Bi4O4ICl3 [P4mm, no. 99] by r2SCAN+rVV10 shifted to the HSE06 gap => ordinary index no at 589 nm (E ⊥ c) 2.62, RI at 589 nm (along c) 2.42
Be2GeSiP4 [I-4, no. 82] by r2SCAN shifted to the HSE06 gap => ordinary index no at 589 nm (E ⊥ c) 3.24, RI at 589 nm (along c) 3.23
hexagonal LaCl3 [P63/m, no. 176] by r2SCAN+rVV10 shifted to the HSE06 gap => ordinary index no at 589 nm (E ⊥ c) 1.90, RI at 589 nm (along c) 1.94 [experiment: refractive index = 1.9 (at 335 nm, at emission peak wavelength)]
AgCrSnSe4 [Imma] by r2SCAN shifted to the HSE06 gap => refractive index na at 589 nm 3.80, n (E ∥ b, λ = 589 nm) 3.70, RI at 589 nm (along c) 3.83
TcRa2F8 [C2/m, no. 12] by r2SCAN shifted to the HSE06 gap => n (E ∥ b, λ = 589 nm) 1.52, refractive index at 589 nm for light polarized nearly perpendicular to the ab plane 1.54, refractive index n at 8° from [100] (λ = 589 nm) 1.55
C15H9ClO [P21, no. 4] by r2SCAN+rVV10 shifted to the HSE06 gap => refractive index n at 23° from [100] (λ = 589 nm) 1.63, n (E ∥ b, λ = 589 nm) 2.19, principal refractive index at 589 nm (axis inclined 24° to c) 2.40
LiSrGdTe3 [Cmcm] by r2SCAN+rVV10 shifted to the HSE06 gap => refractive index na at 589 nm 3.23, n (E ∥ b, λ = 589 nm) 3.00, RI at 589 nm (along c) 3.01
CeLi2Cs3Br8 [P-3m1, no. 164] by r2SCAN+U shifted to the HSE06 gap => ordinary index no at 589 nm (E ⊥ c) 1.63, RI at 589 nm (along c) 1.65